Computed values

clean RuAl(110), surface Ru atom (bonded to H, 6 Al and 4 Ru, and to Si of the adsorbate; 0.1 Å above the adsorbate-free surface's top heavy atom; one of 4 alike) beside reacted Si2H6 (split into 2 × SiH (on Ru) and 4 × H (on Ru)), coverage = 1.00/nm2
functional: r2SCAN ΔSCF on r2SCAN+rVV10 geometries
remark: its lab check passed, but had no case like this; its calibration, in a metal, may not carry over; other products may be lower
Ru 3d5/2 BE (vs. EF, one-point calibration to experiment): 279.04 eV

Ru(0001), with a full layer of H in fcc hollows, surface Ru atom (bonded to 4 H and 9 Ru; 0.1 Å above the adsorbate-free surface's top heavy atom) beside adsorbed atomic H, coverage 0.99 per nm²
functional: RPBE ΔSCF on r2SCAN+rVV10 geometries
Ru 3d5/2 BE (vs. EF, one-point calibration to experiment): 279.99 eV
ΔBE(Ru 3d5/2) vs. the substrate peak: 0.00 eV